trigonal Ba2ZrSi2O8 (P-3)
functional: r²SCAN
net magnetization: 0.00 Bohr magnetons per atom

tetragonal Mg5Sn3 (P4/nmm)
functional: r²SCAN
net magnetization: 0.00 Bohr magnetons per atom

orthorhombic aluminum oxychloride (Pca2_1)
functional: r2SCAN+rVV10
net magnetization: 0.00 Bohr magnetons per atom

rhombohedral Nb5B8F2 (R-3m)
functional: r²SCAN
net magnetization: 0.00 Bohr magnetons per atom

ErPO4 (I41/amd)
functional: r²SCAN
remark: 4f moments left out
net magnetization: 0.00 Bohr magnetons per atom

Y2SnTe5Se2 (Cmcm)
functional: r2SCAN+rVV10
net magnetization: 0.00 Bohr magnetons per atom

orthorhombic UZrO5 (Cmcm)
functional: r2SCAN+rVV10
net magnetization: 0.00 Bohr magnetons per atom

tetragonal CuSi3P4 (I-42m)
functional: r²SCAN
net magnetization: 0.00 Bohr magnetons per atom

B2SO6 (Ibam)
functional: r2SCAN+rVV10
net magnetization: 0.00 Bohr magnetons per atom

orthorhombic bromine monochloride (Aem2)
functional: r²SCAN
net magnetization: 0.00 Bohr magnetons per atom

monoclinic Li2Ca(SO4)2 (C2/c)
functional: r²SCAN
net magnetization: 0.00 Bohr magnetons per atom

Sr2Mg7As6 (R-3)
functional: r2SCAN+rVV10
net magnetization: 0.00 Bohr magnetons per atom